Calculated properties

HSE06 gives the (100) monoclinic Nb-W-Mo compound NbW3Mo6 surface (P2_1/m, no. 11) (14.9 Å thick film) a theoretical band gap of 0.0 eV.

r2SCAN+SOC gives the (110) surface of Hf4VN4 (I4/m) (19.5 Å film) a work function of 2.9 eV.